Simulation summary

Formula & Case & Theory & Remark & Result \\
\hline
bare β-Si3N4(10-10) & surface N atom (bonded to 4 Si; 1.9 Å below the adsorbate-free surface's top heavy atom; one of 3 alike) beside intact adsorbed HNMe2, coverage 0.76 per nm² & r2SCAN ΔSCF on r2SCAN+rVV10 geometries & its lab check passed, but had no case like this; a bond of the surface opens & N 1s BE (vs. E$_{vac}$ of the adsorbate-free surface, one-point calibration to experiment) 404.12 eV; nitrogen 1s core-electron binding energy shift (ΔCEBE) from the same level in the substrate 0.60 eV; ΔBE_initial(N 1s) vs. substrate peak 1.04 eV; N 1s final-state shift vs. the substrate line -0.44 eV \\
hydroxylated α-cristobalite SiO$_2$(101) (single silanols, 4.9 OH/nm²) & N atom (in C8H20HfN2; bonded to 2 C and Hf; one of 2 alike) of the adsorbed product of the step O-Hf(NEt2)3* + H → O-Hf(NEt2)2* + HNEt2 (earlier: Hf(NEt2)4 binds at O-H and loses NEt2 as HNEt2), adsorption density 0.61 nm⁻² & HSE06 ΔSCF on r2SCAN+rVV10 geometries & its lab check passed, but had no case like this; the product may have lower forms & N 1s BE (vs. E$_{vac}$ of the adsorbate-free surface, one-point calibration to experiment) 402.59 eV \\
bare AlN(10-10) & surface N atom (bonded to 3 Al, and to Si of the adsorbate; 0.2 Å above the adsorbate-free surface's top heavy atom) beside reacted SiMe3(NHSiMe3) (split into C5H16NSi2 (on Al and N) and CH3 (on Al)), coverage 0.59 per nm² & PBEsol ΔSCF on r2SCAN+rVV10 geometries & its lab check passed, but had no case like this; other products may be lower & N 1s BE (vs. E$_{vac}$ of the adsorbate-free surface, one-point calibration to experiment) 402.17 eV; nitrogen 1s core-electron binding energy shift (ΔCEBE) from the same level in the substrate 0.81 eV \\
hydroxyl-covered monoclinic HfO$_2$(001) with a bridging OH density of 7.6 × 10¹⁴ cm⁻² & N atom (bonded to 2 H and C, and to Hf of the surface; donating an H bond to O) of intact adsorbed aniline, adsorption density 0.95 nm⁻² & HSE06 ΔSCF on r2SCAN+rVV10 geometries & its lab check passed, but had no case like this & N 1s BE (vs. E$_{vac}$ of the adsorbate-free surface, one-point calibration to experiment) 405.03 eV \\
bare TiN(100) surface & N atom (bonded to 2 C and Hf) of intact adsorbed Hf(NEtMe)4, adsorption density 0.56 nm⁻² & PBEsol ΔSCF on r2SCAN+rVV10 geometries & its lab check passed, but had no case like this; the hole is probably overscreened in this small cell; a charge-transfer final state, so the main line may lie higher & N 1s BE (vs. E$_F$, one-point calibration to experiment) 398.74 eV; nitrogen 1s core-electron binding energy shift (ΔCEBE) from the same level in the substrate 1.30 eV \\
bare Ge(100) p(2×2) surface with tilted dimers & N atom (bonded to 2 C and Zr) of intact adsorbed ZrCp(NMe2)3, adsorption density 0.78 nm⁻² & HSE06 ΔSCF on r2SCAN+rVV10 geometries & its lab check passed, but had no case like this; less sure, as electrons probably drifted into a level that the hole pulls down & N 1s BE (vs. E$_{vac}$ of the adsorbate-free surface, one-point calibration to experiment) 404.05 eV \\
clean (100) facet of the cubic polymorph of TaN (distorted structure) & N atom (bonded to Ta of the surface) of adsorbed atomic N, adsorption density 0.65 nm⁻² & PBEsol ΔSCF on r2SCAN+rVV10 geometries & its lab check passed, but had no case like this; the thin slab distorts; the surface is metastable, as it has a lower form; the slab is probably too thin, so it may be 0.4 eV off; a bond of the surface opens & N 1s BE (vs. E$_F$, one-point calibration to experiment) 395.02 eV; nitrogen 1s core-electron binding energy shift (ΔCEBE) from the same level in the substrate -3.62 eV \\